Calculated properties

Q: What does DFT-LDA give for WMoTeSSe2 in Pm (remark: doubtful: it includes the strain energy of another functional's geometry)?
A: The energy of mixing from WMoS2Se2 and WMoTe2Se2 in the Pm structure is 10.77 meV/atom.